r2SCAN predicts that the (111) surface of MgPd2Sb (space group Fm-3m) has a vacuum work function of 4.8 eV. DD-r²SCANH with spin-orbit coupling gives Ac1 K1 Te2 (space group #166) a calculated band gap of 2.8 eV. r2SCAN predicts that Mg21Ti6O26 (space group Fm-3m) has an ion-clamped dielectric constant (r²SCAN) of 4.01. r2SCAN predicts that Ga3AlN4 (space group Pmn21) has an E_f of -0.9 eV per atom.